Computed values

Within r2SCAN, of the electrons alone, LiTlAl2Te4 (I422) is found to have an optical anisotropy Δn of 0.097 and a RI of 2.947.
Na3DyCl6 (P21/c) was studied in r2SCAN, of the electrons alone, at long wavelengths, where its optical anisotropy Δn equals 0.010 and its RI equals 1.643.
K₃TaSe₂S₂ (Fmm2) was studied in r2SCAN, of the electrons alone, at long wavelengths, where its optical anisotropy Δn equals 0.030 and its RI equals 1.956.
Ta₂O₃Cl₄ (C2/m) was studied in r2SCAN, of the electrons alone, where its optical anisotropy Δn equals 0.210 and its RI equals 1.945.
KGeI3 (Pna21) was studied in r2SCAN, of the electrons alone, at long wavelengths, where its optical anisotropy Δn equals 0.068 and its RI equals 2.300.
Within r2SCAN, of the electrons alone, at long wavelengths, double perovskite caesium sodium bismuth chloride is found to have an optical anisotropy Δn of 0.000 and a RI of 1.722.
Within r2SCAN, of the electrons alone, at long wavelengths, RbTlI3Br (I4mm) is found to have an optical anisotropy Δn of 0.995.
Bi2Te3 (P-3m1) was studied in r2SCAN, of the electrons alone, at long wavelengths, where its optical anisotropy Δn equals 1.145 and its RI equals 4.461. In experiments on Bi2Te3 (phase not stated), the refractive index is 9.2 (mean over infrared transmission region).